DFT results

GaAs, As–N complex (As_Ga–N_As), charge 0, atom: As with 3 As at 2.49 Å and 1 N at 3.00 Å, part of the defect | HSE06 ΔSCF on r²SCAN geometries (remark: such values missed their lab check; one k-point can split like atoms by about 0.3 eV) | As 3d core-level shift (CLS) referenced to the ideal bulk crystal 1.05 eV